DFT results

1. Sc$_2$MoC$_2$ (C2/c): MACE-MPA-0 (machine-learned potential) heat of formation -0.5 eV/atom
2. ZrHfSe2Te2 (P2/m): rev-vdW-DF2 DOS within ~0.2 eV of E$_F$ 0.163 states/eV per atom
3. CsRbAgSb (Ama2), ε$_{biax}$ = +3% in the (001) plane: HSE06 calculated E$_g$ (direct) 1.621 eV
4. HfSi$_2$ (P6$_2$22): r2SCAN DOS within ~0.2 eV of E$_F$ 0.316 states/eV per atom
5. CaMgSb (I4/mmm): LAK (remark: doubtful: it includes the strain energy of another functional's geometry) heat of formation -0.7 eV/atom
6. BiSAt (P21/m), +4.5% uniaxial strain along [100]: HSE06+D3(BJ) volume per atom 34 Å³/atom
7. TaFeIr2 (I-4m2): HSE06 (remark: not the ground state; without LO-TO splitting) highest-frequency Γ mode without LO–TO splitting 251 cm-1
8. Ge$_3$C (R3m): r2SCAN volume per atom 17 Å³/atom
9. Hf$_2$SnSb$_3$ (P$\bar{4}$m2): PET-OMAD-S (machine-learned potential) (remark: without LO-TO splitting) highest-frequency Γ mode without LO–TO splitting 198 cm-1
10. ZrTi3S8 (R-3m): r2SCAN+D3(BJ) volume per atom 21 Å³/atom
11. RuAl (P2/m): r2SCAN unit cell dimension a 2.981 angstrom, lattice parameter b 2.983 angstrom, length of lattice vector c 2.983 angstrom, ρ$_{calc}$ 8.016 g cm⁻³, mean nearest-neighbour distance 2.582 angstrom, mean bond length at the Ru site for 8-fold coordination 2.583 angstrom [measured: RuAl (CsCl type (B2), Pm-3m): density 7.87 g/cm³ (theoretical density)]
12. ordered In$_{0.25}$Al$_{0.75}$Sb (Cm): PBEsol (remark: without LO-TO splitting) highest-frequency Γ mode without LO–TO splitting 313 cm-1